DFT results

Within Stillinger-Weber (force field), zinc-blende ZnSe (F-43m) is found to have a maximum phonon frequency at Γ (simulation cell) of 337.8 cm-1.